First-principles data

Pb3SeTe2(100) surface [Pmmn], thickness t = 8.9 Å
functional: r2SCAN
E_vac − E_CBM: 3.7 eV